Task: estimate the TASK result for N on Si's site with added H near the interface of SiO2 on Si0.75Ge0.25(001) strained to Si (z = 8.1 Å into Si0.75Ge0.25, with z = 0 at interface 1) (remark: one site in one model; one charge is only metastable; the passivant doesn't stay bonded at the defect; the same calculation in HSE06 missed its lab check).
Answer: (+1/0) charge transition level above the VBM of Si0.75Ge0.25 -0.80 eV